DFT-r2SCAN run on rhombohedral Zr3TaFe8 (R3m, rhombohedral) finished: formation energy = -0.15 eV/atom
DFT-r2SCAN run on tetragonal MgHfGa6 (P4/mmm, tetragonal) finished: formation energy = -0.19 eV/atom
DFT-r2SCAN run on BaAgSn (P63/mmc) finished: formation energy = -0.53 eV/atom
DFT-r2SCAN run on monoclinic BaCd(SO4)2 (C2/m, monoclinic) finished: formation energy = -1.97 eV/atom
r²SCAN+rVV10 run on C12H11N5O2S (Pc) finished: formation energy = -0.03 eV/atom
r²SCAN+rVV10 run on tetragonal Sn4SbTe3 (I4/mmm, tetragonal) finished: formation energy = -0.19 eV/atom
r²SCAN+rVV10 run on K2TlBSe3 (P21/m) finished: formation energy = -0.84 eV/atom
r²SCAN+rVV10 run on monoclinic Ba6ZnN2 (C2/m, monoclinic) finished: formation energy = -0.38 eV/atom
DFT-r2SCAN run on hexagonal lithium borohydride finished: formation energy = -0.34 eV/atom [expt.: LiBH4 (Pnma): formation enthalpy = -190.8 kJ/mol (298 K)]
DFT-r2SCAN run on monoclinic Sr3Zn2Si2 (C2/m, monoclinic) finished: formation energy = -0.38 eV/atom
r²SCAN+rVV10 run on orthorhombic Ag2CrTe4 (Imma, orthorhombic) finished: formation energy = -0.13 eV/atom
DFT-r2SCAN run on tetragonal YTi2Pd9 (P4/mmm, tetragonal) finished: formation energy = -0.74 eV/atom
DFT-r2SCAN run on YPdAu4 (R3m) finished: formation energy = -0.56 eV/atom
DFT-r2SCAN run on Y3SeS2 (P-3m1) finished: formation energy = -2.18 eV/atom
r²SCAN+U+rVV10 run on monoclinic Tl3WBr6 (P2_1/c, monoclinic) finished: formation energy = -0.83 eV/atom
r²SCAN+rVV10 run on rhombohedral Sr3Y3MgS8 (R-3m, rhombohedral) finished: formation energy = -2.31 eV/atom
DFT-r2SCAN run on orthorhombic Sc11Ag4In9 (Cmmm, orthorhombic) finished: formation energy = -0.47 eV/atom
r²SCAN+rVV10 run on Cs2Rb3TlBr6 (C2/m) finished: formation energy = -1.81 eV/atom
r²SCAN+rVV10 run on monoclinic La4Bi2SbN2 (C2/m, monoclinic) finished: formation energy = -1.32 eV/atom
DFT-r2SCAN run on trigonal AuSbTeO6 (P-31c, trigonal) finished: formation energy = -0.87 eV/atom
DFT-r2SCAN run on tetragonal Zr3Pd2Cu (P4/mmm, tetragonal) finished: formation energy = -0.43 eV/atom
DFT-r2SCAN run on La2PdPt4Si3 (P-4m2) finished: formation energy = -1.06 eV/atom
DFT-r2SCAN run on Fe6Ni5Zn (Cmmm) finished: formation energy = -0.08 eV/atom
DFT-r2SCAN run on monoclinic CuMg(SeO3)2 (C2/m, monoclinic) finished: formation energy = -1.25 eV/atom
DFT-r2SCAN run on PbLuF5 (C2/c) finished: formation energy = -3.62 eV/atom
DFT-r2SCAN run on trigonal TiV3Ga2C2 (P3m1, trigonal) finished: formation energy = -0.65 eV/atom
DFT-r2SCAN run on CuMnSe2 (P-4m2) finished: formation energy = -0.55 eV/atom
DFT-r2SCAN run on BaSr2CaPt (P4/mmm) finished: formation energy = -0.44 eV/atom
DFT-r2SCAN run on orthorhombic La2Cu5Ga (Cmcm, orthorhombic) finished: formation energy = -0.23 eV/atom
DFT-r2SCAN run on monoclinic Mg3Pd2Ag2 (C2/m, monoclinic) finished: formation energy = -0.44 eV/atom
DFT-r2SCAN run on tetragonal YScCuAg (P4mm, tetragonal) finished: formation energy = -0.26 eV/atom
DFT-r2SCAN run on ZrRhGe (Pnma) finished: formation energy = -1.00 eV/atom